C7H14AgF3O3S4Si in P21
functional: r²SCAN+rVV10
Ag 4d PDOS per atom integrated over occupied states: 9.9
DOS-weighted average of E − E_VBM over occupied Ag 4d states: -2.56 eV
H 1s PDOS per atom integrated over occupied states: 0.6
DOS-weighted average of E − E_VBM over occupied H 1s states: -5.38 eV
Si 3p PDOS per atom integrated over occupied states: 1.5
DOS-weighted average of E − E_VBM over occupied Si 3p states: -3.45 eV

Na3Ba2US6 in C2/m
functional: r²SCAN+rVV10
Ba 5p PDOS per atom integrated over occupied states: 6.0
DOS-weighted average of E − E_VBM over occupied Ba 5p states: -12.01 eV
U 6d PDOS per atom integrated over occupied states: 2.7
U 5f PDOS per atom integrated over occupied states: 2.8
DOS-weighted average of E − E_VBM over occupied U 5f states: -0.80 eV
S 3p PDOS per atom integrated over occupied states: 5.0

ordered TiPtSn0.5Ge0.5 in Pm
functional: DFT-r2SCAN
Ti 3d PDOS per atom integrated over occupied states: 2.8
DOS-weighted average of E − E_VBM over occupied Ti 3d states: -1.81 eV
Pt 5d PDOS per atom integrated over occupied states: 8.9
DOS-weighted average of E − E_VBM over occupied Pt 5d states: -4.12 eV
Sn 5s PDOS per atom integrated over occupied states: 1.4
DOS-weighted average of E − E_VBM over occupied Sn 5s states: -7.77 eV

Ni3Rh4Si in I4/mmm
functional: DFT-r2SCAN
Ni 3d PDOS per atom integrated over occupied states: 8.7
centroid of the occupied Ni 3d PDOS (E_F = 0): -2.17 eV
Rh 4d PDOS per atom integrated over occupied states: 8.4
centroid of the occupied Rh 4d PDOS (E_F = 0): -3.05 eV
Si 3p PDOS per atom integrated over occupied states: 2.7
centroid of the occupied Si 3p PDOS (E_F = 0): -4.96 eV

GdAu2 in I4/mmm
functional: DFT-r2SCAN
Gd 5d PDOS per atom integrated over occupied states: 2.3
centroid of the occupied Gd 5d PDOS (E_F = 0): -3.10 eV
Gd 4f PDOS per atom integrated over occupied states: 7.0
centroid of the occupied Gd 4f PDOS (E_F = 0): -5.60 eV
Au 5d PDOS per atom integrated over occupied states: 9.6
centroid of the occupied Au 5d PDOS (E_F = 0): -4.82 eV

Mo3CoPtN in P213
functional: DFT-r2SCAN
N 2p PDOS per atom integrated over occupied states: 4.0
centroid of the occupied N 2p PDOS (E_F = 0): -6.31 eV

C6H12ClNO2 in P21
functional: r²SCAN+rVV10
C 2p PDOS per atom integrated over occupied states: 2.8
DOS-weighted average of E − E_VBM over occupied C 2p states: -4.37 eV
H 1s PDOS per atom integrated over occupied states: 0.7
DOS-weighted average of E − E_VBM over occupied H 1s states: -4.87 eV
O 2p PDOS per atom integrated over occupied states: 4.7
DOS-weighted average of E − E_VBM over occupied O 2p states: -3.42 eV

SrPdGa2Ge in Cmcm
functional: DFT-r2SCAN
Pd 4d PDOS per atom integrated over occupied states: 9.3
centroid of the occupied Pd 4d PDOS (E_F = 0): -3.53 eV
Ga 4s PDOS per atom integrated over occupied states: 1.2
centroid of the occupied Ga 4s PDOS (E_F = 0): -6.36 eV
Ga 4p PDOS per atom integrated over occupied states: 2.2
centroid of the occupied Ga 4p PDOS (E_F = 0): -3.49 eV